Computed values

AlAs, C_As-H_i complex by HSE06 (remark: shallow levels aren't counted) => highest stable charge 0 e, lowest stable charge -2 e
3C-SiC, O_C-P_Si complex by HSE06 (remark: shallow levels aren't counted) => highest stable charge 3 e, lowest stable charge 1 e
beta-Ga2O3 (space group C2/m), Cl_O-Ti_Ga complex by HSE06 (remark: shallow levels aren't counted) => highest stable charge 2 e, lowest stable charge 1 e
monoclinic HfO2 (space group P21/c), Sn_Hf-Cu_i complex by HSE06 (remark: shallow levels aren't counted) => highest stable charge 3 e